At the rev-vdW-DF2 level, indium monoselenide (InSe) [Cmcm] shows a volume of 30.1 Å³ per atom.
According to r2SCAN meta-GGA, Cs4K3RbHg4Te4 [P222] has a volume of 41.4 Å³ per atom.
According to PET-OMAD-S (machine-learned potential), Ba4Mg4Ag4AlGa3 [R3m] has a volume of 27.8 Å³ per atom.
At the r2SCAN meta-GGA level, K3Ag3Sb2 [R-3m] shows a volume of 31.1 Å³ per atom.
At the TM level, Hf3TiV2Si4Ge2 [Pmm2] (remark: doubtful: the cell isn't fully relaxed) shows a volume of 15.4 Å³ per atom.
At the DFT (PBEsol) level, Ag8Al3 [C2/m] shows a volume of 16.2 Å³ per atom.
According to PET-MAD-S 1.6 (machine-learned potential), Pt5Ge [C2/m] has a volume of 15.4 Å³ per atom.
At the PET-OMAD-S (machine-learned potential) level, CaIr2Zn4 [I4/mmm] shows a volume of 15.4 Å³ per atom.
According to r2SCAN meta-GGA, HfZr3Ni4Au2 [Amm2] has a volume of 16.1 Å³ per atom.
At the DFT (PBEsol) level, NiCu8 [I4/mmm] shows a volume of 11.2 Å³ per atom.
According to HSE06 hybrid DFT, La4Zn3Ga [R-3m] has a volume of 27.0 Å³ per atom.
At the DFT (PBEsol) level, Zr2CoNi [P2_1/m] shows a volume of 15.9 Å³ per atom.